DFT results

Task: estimate the GGA-PBEsol result for the (1 1 1) surface of cubic strontium fluoride (10.1 Å thick).
Answer: electron affinity 1.42 eV

Q: What does r2SCAN meta-GGA give for the (100) surface of SrCu2O3 in Pmmn (4.0 Å film)?
A: The electron affinity is 4.38 eV.

Q: What does GGA-PBE give for the (0 1 0) surface of GST-225 (Ge2Sb2Te5) in Cm (12.0 Å thick)?
A: The electron affinity is 4.14 eV.

Task: estimate the r2SCAN meta-GGA result for the (1 0 0) surface of O4TiW in Imm2 (8.0 Å thick).
Answer: electron affinity 3.21 eV

Task: estimate the GGA-PBE result for the (10-10) surface of Ge3Si in P63mc (13.9 Å film, hydrogen-capped).
Answer: electron affinity 3.75 eV

Task: estimate the GGA-PBE result for the (10-10) surface of AlN3Sc2 in P-3m1 (8.1 Å thick).
Answer: electron affinity 3.13 eV

Task: estimate the r2SCAN meta-GGA result for a thin film exposing the (001) face of scandium mononitride (ScN) (approximately 14 Å thick).
Answer: electron affinity 3.38 eV

Task: estimate the GGA-PBEsol result for the (0 0 1) surface of rock-salt yttrium mononitride (7.4 Å thick).
Answer: electron affinity 2.98 eV